When Pb2 Se2 Sn1 Te1 (#164) (+1.5% biaxial strain in the (10-10) plane) is calculated with DFT (PBEsol) (remark: without LO-TO splitting), the highest phonon wavenumber at q = 0 (without LO–TO splitting) is 138 1/cm.
When Cs2Te (Pnma) is calculated with WC (remark: doubtful: it includes the strain energy of another functional's geometry), the E_form is -1.03 eV per atom. As measured, it has a formation enthalpy of -361.42 kJ/mol, or -1.2486 eV/atom (solution calorimetry).
When Mg2Zn3S2Se3 (R3m) is calculated with DFT (PBEsol), the effective mass of electrons is 0.15 m0.
We ran SevenNet-l3i5 (machine-learned potential) on Mo4 Nb1 Ti1 (#35) and found that its E_form is -0.10 eV per atom.